DFT results

Task: estimate the RPBE//rev-vdW-DF2 result for the reaction BH3* → BH2* + H* on Ru(0001) precovered with 5.9 Cl per nm² (1.02 nm² cell) (remark: not checked against measurements).
Answer: reaction energy (each species adsorbed separately) -0.24 eV

Task: estimate the PBEsol ΔSCF on r2SCAN+rVV10 geometries result for a C atom (bonded to 3 H and C; 0.8 Å above the adsorbate-free surface's top heavy atom) of intact adsorbed acetylacetone (enol) on amorphous Al2O3 with a surface OH density of 7.2 nm⁻² (0.90 nm⁻² coverage) (remark: one small patch, and a learned potential made the glass; the surface is metastable, as it has a lower form).
Answer: core-level C 1s binding energy (from the vacuum level of the adsorbate-free surface, calibrated to one measured line) 290.89 eV

Task: estimate the DFT-PBEsol result for Si-doped m-ZrO2 (space group P21/c), 3.12 cat.% Si, with uncompensated O vacancies at 3.12% of O sites (zero stress, one Zr31SiO62 special quasirandom structure (SQS)) (remark: not checked against measurements).
Answer: energy relative to the polar Pca21 phase -46.3 meV per formula unit

Task: estimate the DFT (LDA) result for Sr-doped antipolar orthorhombic Pbca HfO2 with 3.12% Sr on the cation sites and 1.56% charge-compensating O vacancies on the O sites (zero stress, one Hf31SrO63 special quasirandom structure (SQS)) (remark: not checked against measurements).
Answer: energy relative to the polar Pca21 phase -17.1 meV per formula unit

Task: estimate the HISS result for N_O + F near the interface of amorphous Al2O3 on amorphous InGaZnO4 (6.5 Å from interface 1 on the amorphous InGaZnO4 side) (remark: one site in one model; includes a wider rearrangement of the stack; an unsure charge correction; its depth differs with its charge; not checked against measurements).
Answer: binding energy (positive if bound) relative to a free F atom (charge +4 before and after) 5.18 eV, binding energy (positive if bound) relative to a free F atom (Fermi level at the VBM of amorphous InGaZnO4) 5.18 eV and binding energy (positive if bound) relative to a free F atom (Fermi level at mid-gap of amorphous InGaZnO4) 4.54 eV

Q: What does RPBE at r2SCAN's lattice give for the H_i–O_i pair in β-Si3N4 in No. 176 (charge +1, C1 symmetry, local vibrational mode: the 2nd highest of 2, a bend or wag of H across its bond to O)?
A: The harmonic wavenumber is 1325 cm-1.

Q: What does RPBE//rev-vdW-DF2 give for Ir(CH2CHCH2)3 adsorbed on (110)-oriented, Al/Ir-terminated IrAl after prior adsorption of 2.8 CH2CHCH2 per nm² (surface cell area 1.79 nm²) (remark: the same calculation in rev-vdW-DF2 missed its lab check on clean surfaces)?
A: The adsorption energy (negative if bound) is 0.44 eV.

Q: What does ωB97M-V/SMD//B3LYP-D4 give for the aqueous reaction SiF2(OH)(CH3) + HF → CH4 + SiF3(OH) (undissociated molecules at 1 mol/L in pure water, no explicit solvent) (remark: checked against only a few measurements; the continuum hydrates HF too weakly)?
A: The Gibbs energy of reaction at 25 °C is -107.9 kJ/mol and the electronic energy of reaction is -106.5 kJ/mol.